First-principles data

crystal; space group; method; result
rhombohedral CaYTeSe; R3m; r2SCAN-L; "density of states within about 0.2 eV of the Fermi level 0.425 states/eV per atom; mean Fermi velocity 5.322 10⁵ m/s"
tetragonal Ti2NbWN2; P4mm; HSE06; density of states within about 0.2 eV of the Fermi level 0.486 states/eV per atom